Simulation summary

In3GaS4Te2 (Cm) / r2SCAN / lattice parameter a: 13.71 Å / lattice parameter b: 4.022 Å / c lattice constant: 11.90 Å / ρ: 4.467 g/cc / mean nearest-neighbour distance: 2.470 Å / lattice angle β of the conventional cell: 115.2 deg
CaIn₂SiO₆ (Cc, No. 9), pressurized to 6 GPa / r2SCAN / lattice parameter a: 10.64 Å / lattice parameter b: 8.899 Å / c lattice constant: 5.504 Å / ρ: 5.285 g/cc / mean nearest-neighbour distance: 1.885 Å / shortest O nearest-neighbour distance: 1.610 Å